Computed values

intermetallic HfTi2Au (P4/mmm, #123) by PET-OMat-S (machine-learned potential) -> elastic stiffness c44 90.75 GPa, Voigt-Reuss-Hill Poisson ratio ν_VRH 0.329, polycrystalline longitudinal sound velocity 4.075 km s⁻¹, vt (polycrystal) 2.058 km s⁻¹, Debye temperature ΘD from the average sound velocity 260.0 K
Hg2Zn5STe6 (R3m, #160) by PBEsol -> elastic stiffness c44 17.79 GPa, Voigt-Reuss-Hill Poisson ratio ν_VRH 0.323, polycrystalline longitudinal sound velocity 3.428 km s⁻¹, vt (polycrystal) 1.754 km s⁻¹, Debye temperature ΘD from the average sound velocity 191.7 K
Fe7CoN2 (iron cobalt nitride) (I4/mmm, #139) by PET-OMat-S (machine-learned potential) -> elastic stiffness c44 44.38 GPa, Voigt-Reuss-Hill Poisson ratio ν_VRH 0.339, polycrystalline longitudinal sound velocity 5.310 km s⁻¹, vt (polycrystal) 2.622 km s⁻¹, Debye temperature ΘD from the average sound velocity 398.0 K
intermetallic Pd9Mg2Cd (P-3m1, #164) by SevenNet-0 (machine-learned potential) -> elastic stiffness c44 21.67 GPa, Voigt-Reuss-Hill Poisson ratio ν_VRH 0.406, polycrystalline longitudinal sound velocity 4.091 km s⁻¹, vt (polycrystal) 1.631 km s⁻¹, Debye temperature ΘD from the average sound velocity 218.2 K